{"formula": "HgGa2Po4", "sg": "I-42m", "case": "(101) surface, 11.0 Å film", "xc": "PET-MAD-S 1.6 (machine-learned potential)", "surface energy [J/m2]": 0.4}
{"formula": "Ba3Ti2PbO9", "sg": "P-3m1, no. 164", "case": "neutral Pb antisite on the Ti site, 30-atom supercell, referenced to the pure elements", "xc": "HSE06 hybrid DFT", "formation energy [eV]": 8.1}
{"formula": "MnFe2ZnN", "sg": "P4/mmm", "xc": "r2SCAN meta-GGA", "lattice constant a [Å]": 3.771, "lattice constant c [Å]": 4.018, "density [g/cm³]": 7.150, "mean distance to the nearest neighbour [Å]": 2.066, "mean distance from Zn to its 12 nearest neighbours [Å]": 2.726}
{"formula": "Au5Ag4Ge", "sg": "P4/mmm", "case": "(101) surface, 8.6 Å film", "xc": "HSE06 hybrid DFT", "computed band gap [eV]": 0.0}